At the PBEsol level, TaSi2 [Fm-3m] shows a theoretical density of 7.273 g/cm3, a ⟨d$_{NN}$⟩ of 2.600 Å, a cell parameter a of 6.005 Å and a minimum distance from Ta to any other atom of 2.600 Å. Measurements on TaSi2 (C40, P6222) find a density of 9.1 g/cm³.